Calculated properties

compound, symmetry, case, theory, result
CaCuAl6, P4/mmm, -, DFT (r2SCAN), D(E) averaged from about 0.2 eV below to about 0.2 eV above EF 0.189 states/eV per atom
TiCu2Ir, Pmm2, -, hybrid DFT (HSE06), D(E) averaged from about 0.2 eV below to about 0.2 eV above EF 0.368 states/eV per atom; avg. Fermi velocity vF 4.969 10⁵ m/s
Hf2Mo, I4/mmm, on the lattice of Ti2Mo, DFT (r2SCAN), D(E) averaged from about 0.2 eV below to about 0.2 eV above EF 1.210 states/eV per atom; avg. Fermi velocity vF 3.929 10⁵ m/s
FePd₅, #189, -, N12, D(E) averaged from about 0.2 eV below to about 0.2 eV above EF 0.812 states/eV per atom; spin polarization around the Fermi energy -53.92 %; largest atomic spin magnetic moment 3.141 μ_B
YRu2B2, I4/mmm, -, hybrid DFT (HSE06), D(E) averaged from about 0.2 eV below to about 0.2 eV above EF 0.229 states/eV per atom
NiP, #63, -, OFR2, D(E) averaged from about 0.2 eV below to about 0.2 eV above EF 0.431 states/eV per atom; avg. Fermi velocity vF 6.176 10⁵ m/s
SrSnP, #129, -, OFR2, D(E) averaged from about 0.2 eV below to about 0.2 eV above EF 0.270 states/eV per atom
WMo, #65, -, DFT-PBEsol, D(E) averaged from about 0.2 eV below to about 0.2 eV above EF 0.549 states/eV per atom; avg. Fermi velocity vF 7.702 10⁵ m/s; G_VRH 140.4 GPa; VRH Young's modulus 364.9 GPa; Poisson's ratio (Hill) 0.299; longitudinal wave velocity of the polycrystalline aggregate 5.728 km/s